DFT results

periodic (101) heterostructure of rutile-structured TiO2 and SiO2, P21 structure, 1/1 cation layers per period, no external stress, axes as in undistorted rutile; PBEsol on r²SCAN+rVV10 geometries (remark: not checked against measurements); average titanium Born charge along a: 5.85 e; average Born effective charge of Ti along the b axis: 5.92 e; site-averaged BEC of Ti along c: 6.08 e; average silicon Born charge along a: 4.03 e; average Born effective charge of Si along the b axis: 4.02 e; site-averaged BEC of Si along c: 5.16 e
the aqueous cleavage of the Ga-As bond of GaCl2(H2O)-AsH2 (a cluster model of GaAs) by H3PO4, 3 further explicit waters, etchant at 1 mol/L, a path on which the metal first binds the new group; LC-ωPBE-D3(BJ)/SMD//B3LYP-D4 (remark: this method missed its lab check; includes the metal's uptake of water; the metal may hold too few waters); Gibbs free energy of association of the separated reactants into the reactant complex at 25 °C: 7.5 kJ/mol; activation free energy from the separated reactants to the first transition state (Ga–O bond formation) at 25 °C: 40.9 kJ/mol; free energy of intermediate 1 (bond not yet cleaved, new ligand other than water bound to the metal) at 25 °C with respect to the separated reactants: -21.3 kJ/mol; Gibbs energy ΔG at 25 °C of transition state 2 (2 hydrogen transfers) referenced to infinitely separated reactants: 24.7 kJ/mol; Gibbs free energy change at 25 °C from the separated reactants to the second intermediate, with the bond intact and a new non-water ligand on the metal center: -14.4 kJ/mol; ΔG‡ for Ga-As bond cleavage via TS3 measured from the separated reactants at 25 °C: -0.5 kJ/mol
a-InGaZnO4 obtained at a quenching rate of 3 K ps⁻¹, Ga atom (neighbours O at 1.84, 1.84, 1.86 and 1.90 Å; nearest metal Zn at 3.08 Å; 3.13 Å from the defect) at an O vacancy (charge +2; the missing O was bonded to 1 Ga and 2 Zn; nearest metals Ga at 2.0 Å, Zn at 2.1 Å, Zn at 2.7 Å, Ga at 3.1 Å and Ga at 3.1 Å); HSE06 on r²SCAN geometries (remark: such values missed their lab check; a learned potential made the glass; the structure isn't a minimum in HSE06; includes a lasting rearrangement of the glass; the sign means little, as η is near 1); ⁷¹Ga quadrupolar coupling constant C_Q: -11.1 MHz; electric field gradient asymmetry parameter: 0.94
the aqueous cleavage of the Si-O bond of SiF3-OPO(OH)2 (a cluster model of phosphosilicate glass) by HF, 3 further explicit waters, etchant at 1 mol/L, associative path; PBE0-D3(BJ)/SMD//B3LYP-D4 (remark: this method missed its lab check); Gibbs free energy of association of the separated reactants into the reactant complex at 25 °C: -5.8 kJ/mol; activation free energy ΔG‡ from the isolated reactants to TS1 at 25 °C (H transfer with formation of the Si-F bond): -1.0 kJ/mol; Gibbs free energy of the first intermediate (adduct) relative to the separated reactants at 25 °C: -45.2 kJ/mol; free energy of the second transition state (formation of the Si–O bond) relative to the isolated reactants at 25 °C: -29.0 kJ/mol; Gibbs free energy of the second intermediate (adduct) relative to the separated reactants at 25 °C: -48.6 kJ/mol; ΔG‡ for H transfer via TS3 measured from the separated reactants at 25 °C: -9.7 kJ/mol
free-standing Hf0.5Zr0.5O2 slab (parent phase: tetragonal P42/nmc, orientation: (101), cation layers: 2), indices defined for lattice constants 3.6, 3.6, 5.2 Å, hafnium and zirconium occupying alternate planes, double-sided adsorption with 4 H2O per side in a 45 Å² cell; PBEsol on r²SCAN+rVV10 geometries (remark: the same calculation in r2SCAN+rVV10 missed its lab check); specific surface energy (mean of both faces, relative to the crystal and free H2O at 0 K): -0.37 J m⁻²; binding energy per adsorbed H2O relative to the pristine film (negative for favorable binding): -1.073 eV
gas-phase reaction Mo(OEt)5 → MoH(OEt)4 + MeCHO; transition-state theory on ωB97M(2)//PBE0-D3(BJ) (remark: not checked against measurements; the saddle lies below the separated products); log10 k∞ (s⁻¹) at 200 °C: -6.6; log10 k∞ (s⁻¹) at 300 °C: -3.1; log10 k∞ (s⁻¹) at 400 °C: -0.6
monolayer GaSe-type AlS on a polar monolayer of CuInP2S6, √3×√3 on 1×1 cells, rotated by 30°, the polar layer strained to fit, the polar layer's dipole towards GaSe-type AlS, which lies on its side with the Cu; optB86b-vdW (remark: not checked against measurements); VB edge position relative to E_vac on the upper side: -5.995 eV; CBM energy referenced to the top-surface vacuum level: -4.363 eV
Si36N22C28H54 model of a-SiCN:H at 39 at% H, reaction Si-H + H2S → Si-SH + H2 of one molecule with one Si-H bond, at one 1.49 Å Si–H bond selected for a low transition-state energy, attacked Si coordinated by 1 H, 2 N and 1 C, leaving H by 1 Si; rev-vdW-DF2 on r²SCAN+rVV10 geometries (remark: the same calculation in r2SCAN+rVV10 missed its lab check on reaction energies; the glass is a bond-switching model); reaction energy E_rxn (w.r.t. the isolated molecule and bare glass, by-product outgassed, negative if downhill): -0.63 eV
amorphous Al2O3 with 7.2×10¹⁴ OH/cm², reaction O-H* + PH2(tBu) → O-PH(tBu)* + H2 (PH2(tBu) = (tert-butyl)phosphine), surface cell area 1.11 nm²; r²SCAN+rVV10 (remark: one patch of a glass that a learned potential made; the slab has a lower form); length of the new P-O bond in the product: 1.61 angstrom
(110) MgF2 surface, reaction Mg* + 2 F* + 2 pyridine(g) → Mg vacancy + MgF2(py)2(g) (py = pyridine) at a top Mg atom (originally bonded to 5 F), 1.58 nm² supercell; rev-vdW-DF2//r²SCAN+rVV10 (remark: not checked against measurements); overall reaction energy, normalised to the number of atoms removed: 3.03 eV
single N-for-O substitution in an amorphous oxide with cation composition In:Ga:Zn = 1:4:1, O site originally coordinated by two Ga at 1.83 and 1.87 Å and one In at 2.25 Å; r²SCAN (remark: a learned potential made the glass; not checked against measurements, and a related check on crystals missed; a single hole may be bound too weakly; one site in one model); effective U parameter (correlation energy): 1.04 eV
zinc-blende SiGe in F-43m, P on Si's site next to interstitial F, an ordered alloy, charge 0, atom: P with 4 Ge at 2.37 to 2.45 Å and 1 F at 2.57 Å, part of the defect; PBEsol ΔSCF on r²SCAN geometries (remark: such values missed their lab check, which had only other elements; one k-point can split like atoms by about 0.3 eV); ΔEB(P 2p) relative to P_Ge (q = +1): -0.60 eV
HF2⁻-induced rupture of the Si–Cl bond of SiCl3-Cl in aqueous media, 3 added explicit waters, c(etchant) = 1 mol/L, along the associative path; LC-ωPBE-D3(BJ)/SMD//B3LYP-D4 (remark: this method missed its lab check); Gibbs free energy of association of the separated reactants into the reactant complex at 25 °C: 36.2 kJ/mol; activation free energy from the separated reactants to the first transition state (Si–F bond formation) at 25 °C: 50.6 kJ/mol; free energy ΔG of the reaction intermediate referenced to infinitely separated reactants (adduct, 25 °C): -14.7 kJ/mol; Gibbs energy at 25 °C of the second transition state, where the silicon–chlorine bond breaks, referenced to infinitely separated reactants: -0.4 kJ/mol; Gibbs energy ΔG of the post-reactive complex relative to the reactants at infinite separation (25 °C): -68.4 kJ/mol
HCl adsorbate on α-quartz SiO2(0001) with 9.7 F atoms nm⁻², molecular adsorption, coverage 0.70 nm⁻²; RPBE-D3//r²SCAN+rVV10 (remark: not checked against measurements); adsorption energy E_ads (negative = exothermic): -0.16 eV
B2 AgMg, (111) surface orientation, [10-1] transport direction, no grain boundaries, purely diffuse surface scattering; r²SCAN + a Boltzmann size-effect model (remark: not checked against measurements; its bulk resistivity comes from a calculation that missed its lab check); thin-film resistivity at 295 K and 5 nm thickness: 14.2 μΩ·cm; thin-film resistivity at 295 K and 10 nm thickness: 9.13 μΩ·cm; thin-film resistivity at 295 K and 20 nm thickness: 6.37 μΩ·cm
amorphous mixed oxide of indium, gallium and zinc in the atomic proportions 4:2:3, O atom (neighbours Zn at 2.00 Å (which has 4 O), In at 2.09 Å (5 O), In at 2.20 Å (5 O), In at 2.45 Å (6 O); 2.23 Å from the defect) at an O vacancy (charge +2; the missing O was bonded to 2 In, 1 Ga and 1 Zn; nearest metals Zn at 2.0 Å, In at 2.3 Å, In at 2.4 Å, Ga at 2.5 Å and Ga at 2.7 Å); r²SCAN (remark: such values missed their lab check; a learned potential made the glass); electric quadrupole coupling constant C_Q of the O-17 nucleus: 2.98 MHz; electric field gradient asymmetry parameter: 0.55